DFT results

compound & space group & theory & shear modulus [GPa] & Young's modulus [GPa] \\
\hline
ZnCu2Hf & Fm-3m, #225 & r2SCAN+rVV10 & 53 & 143 \\
Ga27As26Se & F-43m & DFT-r2SCAN & 37 & 95 \\
Ga27As26N & F-43m, #216 & DFT-r2SCAN & 48 & 119 \\
Ca15FeS16 & I4/mmm & DFT-r2SCAN & 43 & 104 \\